Calculated properties

| Crystal | Space group | Theory | Remark | Formation energy per atom [eV/atom] |
|---|---|---|---|---|
| Y4O | Pm-3m | HSE06 hybrid DFT | - | -1.1 |
| Mn6Mo2W | Fmmm | r2SCAN meta-GGA | doubtful | 0.2 |